Calculated properties

formula & symmetry & case & method & result \\
\hline
TaVSe5 & I4mm & at 4 GPa & r²SCAN & DOS within ~0.2 eV of E$_{F}$ 0.581 states/eV per atom \\
TaCd$_{3}$ & Pm$\bar{3}$m & - & PET-OMat-S (machine-learned potential) & atomic volume 19.9 Å³ per atom \\
SnSSe & - & two-dimensional structure & PBE & CBM depth below vacuum 5.09 eV \\
SnGeO$_{3}$ & C2/m & -0.75% biaxial strain in the (001) plane & r2SCAN+D3(BJ) & directional harmonic mean hole mass ⟨1/m$_{h}$*⟩⁻¹ 0.390 mₑ \\